{"formula": "a-SiO2 (4.1 OH/nm²)", "case": "reaction O-H* + RuCp2 → O-Ru(C5H5)* + CpH (RuCp2 = bis(cyclopentadienyl)ruthenium) at a full inhibitor layer of butylphosphonic acid (bound by BuPO3H2 + OH* → PC4H10O3* + H2O; 3.4 per nm²), 1.45 nm² cell, gas at 10 Pa", "xc": "transition-state theory on rev-vdW-DF2//r2SCAN+rVV10", "remark": "not checked against measurements; a structure isn't fully relaxed; from a constrained structure, not a true saddle; one patch of a glass that a learned potential made; the slab has a lower form; with estimated vibrations", "log10 of the rate constant from the adsorbed state in s⁻¹ at 250 °C": -54.3}
{"formula": "a-HfO2 (6.7 OH/nm²)", "case": "reaction O-[C5H13O2Si]* + Hf(NEtMe)4 → O-Hf(NEtMe)3* + [C5H13O2Si]NEtMe* (Hf(NEtMe)4 = tetrakis(ethylmethylamido)hafnium) at a full inhibitor layer of trimethoxy(propyl)silane (bound by Si(nPr)(OMe)3 + H* → SiC5H13O2* + CH4O; 2.5 per nm²), less one molecule per cell,, 1.19 nm² cell, gas at 10 Pa", "xc": "transition-state theory on HSE06-D3(BJ)//r2SCAN+rVV10", "remark": "not checked against measurements; an unconfirmed saddle; crowded by its periodic images; one patch of a glass that a learned potential made; with estimated vibrations", "log10 of the rate constant from the adsorbed state in s⁻¹ at 250 °C": -8.1}
{"formula": "bare ruthenium(0001)", "case": "reaction [C4H4S]* + Ru(tmm)(CO)3 → [C4H4S]Ru(tmm)(CO)2* + CO (Ru(tmm)(CO)3 = tricarbonyl(trimethylenemethane)ruthenium) at a full inhibitor layer of thiophene (bound by thiophene → C4H4S*; 2.5 per nm²), 1.57 nm² cell, gas at 10 Pa", "xc": "transition-state theory on rev-vdW-DF2//r2SCAN+rVV10", "remark": "not checked against measurements; an unconfirmed saddle; with estimated vibrations", "log10 of the rate constant from the adsorbed state in s⁻¹ at 250 °C": 6.0}
{"formula": "amorphous Si3N4 film surface with NH2 and NH site densities of 4.3 and 4.3 nm⁻², respectively", "case": "reaction [C5H7O2]* + Hf(MeCp)2Me2 → Me* + [C5H7O2]Hf(MeCp)2Me (Hf(MeCp)2Me2 = dimethylbis(methylcyclopentadienyl)hafnium) at a full inhibitor layer of acetylacetone (enol) (bound by Hacac + NH2* → C5H7O2* + NH3; 3.4 per nm²), less one molecule per cell,, 1.16 nm² cell, gas at 10 Pa", "xc": "transition-state theory on HSE06-D3(BJ)//r2SCAN+rVV10", "remark": "not checked against measurements; from a constrained structure, not a true saddle; its edge-sharing tetrahedra may be unusually reactive; one patch of a glass that a learned potential made; the slab has a lower form; with estimated vibrations", "log10 of the rate constant from the adsorbed state in s⁻¹ at 250 °C": -30.7}
{"formula": "a-Al2O3 (7.2 OH/nm²)", "case": "reaction O-H* + Mo(MeCp)(CO)2(NO) → O-Mo(CO)2(NO)* + MeCpH (Mo(MeCp)(CO)2(NO) = dicarbonyl(methylcyclopentadienyl)(nitrosyl)molybdenum) at a full inhibitor layer of aniline (bound by aniline + OH* → C6H6N* + H2O; 4.5 per nm²), 1.11 nm² cell, gas at 10 Pa", "xc": "transition-state theory on rev-vdW-DF2//r2SCAN+rVV10", "remark": "not checked against measurements; from a constrained structure, not a true saddle; one patch of a glass that a learned potential made; the slab has a lower form; with estimated vibrations", "log10 of the rate constant from the adsorbed state in s⁻¹ at 250 °C": -61.8}